Simulation summary

r2SCAN gives Cd5OS4 (space group I-4m2, tetragonal) a DOS effective mass m_d* of the conduction band of 0.15 m_0, a N_C (300 K) of 1.4e+18 per cm³, a ΔE to next CB of 1.94 eV, a hole effective mass m_p* of 1.6 m_0, a density of states effective mass of holes of 4.2 m_0 and an effective DOS N_v (T = 300 K) of 2.2e+20 per cm³.